Simulation summary

formula & space group & system & functional & remark & result \\
\hline
AgHg2AlS4 & I-42m & Sb substituting for Hg, 1 in 8 & OFR2 & doubtful: it includes the strain energy of another functional's geometry & substitution energy 1.65 eV \\
CaPdO3 & Cmcm & - & r2SCAN & - & energy of formation -1.72 eV per atom \\
In$_{6}$N$_{5}$As & Cm & H$_\text{i}^{×}$ defect, 36-atom simulation cell, with respect to the elemental phases & SevenNet-l3i5 (machine-learned potential) & - & defect formation energy -0.01 eV \\
Cd5ZnS3Se3 & Cm & neutral Cd vacancy (site 2 of 5), 24-atom cell & r2SCAN & doubtful: the moment doesn't fit the electron count, so bands are partly filled on this k-mesh & net spin moment of the cell 1.56 μB; largest spin moment on one atom 0.298 μB \\
La$_{4}$RhPd & P4/mcc & - & WC & doubtful: it includes the strain energy of another functional's geometry & energy of formation -0.46 eV per atom \\
Zr5Ti3N8 & P2/m & neutral H interstitial, 32-atom cell & HSE06 & - & density of states within about 0.4 eV of the Fermi level 0.301 states/eV per atom \\
YAl & Cmcm & - & PBEsol & - & energy of formation -0.42 eV per atom \\
ZrTiSnS$_{6}$ & R3 & two-dimensional (2D) nanosheet, 2-layer stack & LDA & doubtful: the cells may differ in a second way, such as a distortion that only some of them made, so their differences needn't come from the stated change & ionization potential 6.68 eV \\
güggenite (MgCu$_{2}$O$_{3}$) & - & Al$_\text{Mg}$ defect, on 1 of 8 sublattice sites & LDA & doubtful: it includes the strain energy of another functional's geometry & substitution energy -1.22 eV \\
RuRh$_{5}$Pd$_{2}$ & I4/mmm & V$_\text{Ru}^{×}$ defect, 32-site supercell & optPBE-vdW & - & density of states within about 0.4 eV of the Fermi level 1.373 states/eV per atom \\
antimony sulfide & P-1 & two-dimensional (2D) nanosheet, 2-layer stack & rVV10 & - & mean electron mass 0.68 electron masses \\
TiV$_{4}$Mo$_{3}$ & P4/mmm & Ti$_\text{V}^{×}$ defect, 32-site supercell & HSE06 & - & density of states within about 0.4 eV of the Fermi level 0.961 states/eV per atom \\
Ru$_{4}$RhNi(11-20) surface & P3m1 & film thickness 8.0 Å & PBEsol & - & surface energy 3.42 J/m² \\
ordered In$_{0.25}$Al$_{0.75}$N & Pm & V$_\text{N}^{×}$ defect (site 4 of 8), 32-site supercell & r2SCAN & - & mean outward shift of the defect site's first shell of neighbours -0.019 Å; largest shift of a host atom 0.184 Å \\
Ta$_{4}$W$_{2}$Mo$_{3}$(10-10) surface & P-3m1 & film thickness 15.6 Å & GAM & doubtful: it includes the strain energy of another functional's geometry & surface energy 3.90 J/m² \\
RhPtCu$_{4}$(101) surface & P4/mmm & film thickness 10.5 Å & r2SCAN & - & surface energy 1.92 J/m² \\
In$_{3}$Ga$_{4}$AsSb$_{6}$ & P1 & As$_\text{Ga}^{×}$ defect (site 1 of 4), 28-site supercell & r2SCAN & - & computed gap between filled and empty levels 0.136 eV \\
HfZrTi$_{2}$As$_{2}$ & Cmcm & - & LDA & - & computed band gap 0.00 eV \\
half-Heusler YbPdBi(110) surface & - & film thickness 4.7 Å & HSE06 & doubtful: it includes the strain energy of another functional's geometry & surface energy 0.72 J/m² \\
Sc$_{2}$NiIn(110) surface & P4/mmm & film thickness 6.7 Å & r2SCAN & - & mean distance to the nearest neighbour 2.756 Å; distance between the film's outermost nuclei 4.767 Å; shortest distance between two atoms 2.485 Å \\
tetragonal cesium pertechnetate(001) surface & - & film thickness 13.9 Å & rSCAN & - & ionization potential 7.72 eV \\
Al8P7As & Amm2 & Hg substituting for Al (site 6 of 6), 1 in 16 & r2SCAN+rVV10 & - & substitution energy 2.65 eV \\
Zr$_{3}$Cu$_{4}$Ge$_{2}$ & P31m & - & MS-PBEl & - & density of states within about 0.4 eV of the Fermi level 0.369 states/eV per atom \\
Co2HfSi2 & I4/mmm & Ge substituting for Co, 1 in 10 & BEEF-vdW & - & density of states within about 0.4 eV of the Fermi level 0.580 states/eV per atom \\